{"formula": "LiZnFeO3", "sg": "C2, no. 5", "xc": "PBEsol", "remark": "doubtful: it relaxed to a cell whose proportions differ from the given one's by over 8%", "electron effective mass m* [m0]": 3.00}